At the r²SCAN level, hexagonal Ga$_{2}$SrP$_{2}$ in P6$_{3}$/mmc, #194 (on the lattice of SrAl2P2) shows an avg. NN distance r$_{NN}$ of 2.580 Å and a Ga-site bond length averaged over the 4 nearest neighbours of 2.460 Å.